When Au_Si in β-trisilicon tetranitride (charge 0, spin 1/2, about C1 symmetry, nucleus: N with 3 Si at 1.78 to 1.81 Å, 3.15 Å from the atom with the most spin) is calculated with HSE06 hybrid DFT (remark: the ground state is unsure), the net p spin on the atom (in its PAW sphere) is 0.015 electrons.
We ran RPBE on hexagonal elemental ruthenium [P63/mmc, no. 194] (uniaxial tension along [2-1-10] superimposed on a constant hydrostatic tensile stress of 2 GPa, other stress components relaxed, stress and strain relative to the hydrostatic state) and found that its true tensile stress (at 1% tensile strain) is 4.27 GPa, its true tensile stress (at 2.5% tensile strain) is 9.94 GPa, its true tensile stress (at 5% tensile strain) is 17.7 GPa, its true tensile stress (at 7.5% tensile strain) is 22.9 GPa, its true tensile stress (at 10% tensile strain) is 26.1 GPa and its true tensile stress (at 12.5% tensile strain) is 26.7 GPa.
We ran HSE06 (relaxed in HSE06) on F_O in a-InGaZnO4 (cooling rate 3 K/ps) (O site originally coordinated by Ga (1.82 Å), Zn (1.91 Å) and In (2.07 Å), EF at the CBM, referenced to ½F2 and ½O2) (remark: a learned potential made the glass; not checked against measurements; one site in one model) and found that its formation energy (charge +1) is -0.12 eV.
When the gas-phase reaction CuCp(N2) → CuCp + N2 is calculated with PBE0-D3(BJ) (remark: this method missed its lab check), the bond dissociation enthalpy at 298 K is 117.9 kJ/mol and the reaction entropy at 298 K and 1 bar is 142 J/(mol K).
We ran rev-vdW-DF2 on I in place of one N atom in the top plane of the TiN(100) surface (I does not stay on-site when relaxed) (remark: this method missed its lab check on pure metals; run without spin, though it may be magnetic; reference state: run without spin, though it may be magnetic) and found that its segregation energy (from the like site 4.3 Å deep, negative if this site is favored) is -10.95 eV.
When a near-interface hydrogen interstitial in SiO2/Si(001) model 2 (0.4 Å into Si, measured from interface 2, 2 Si bonds (q = +1), 1 Si bonds (q = -1)) is calculated with HSE06 hybrid DFT (remark: one site in one model), the net spin moment (charge state -1) is 0.00 μB, the length of the H atom's shortest bond, to Si (charge state -1) is 1.495 Å and the intrinsic atomic orbital (IAO) charge of the H atom (charge state -1) is -0.14 e.
We ran DFT (PBEsol) on a nearest-neighbor S_Ge–N_Ge pair in diamond-cubic germanium (at the measured lattice, charge +1, C3v symmetry, local vibrational mode: the only one, 2-fold degenerate) and found that its harmonic wavenumber (64-site cell, one k-point) is 574 cm-1.
We ran rev-vdW-DF2 on CH4(ads) on HfN(100) with Hf/N termination (remark: this method missed its lab check; the program warned about an electronic state) and found that its adsorption energy (negative if bound) is -0.21 eV.